DFT results

Formula, Symmetry, Case, Method, Volume [Å³/atom]
orthorhombic O6 Si2 Zr1, No. 21, pressure: 4 GPa, BLYP, 17.1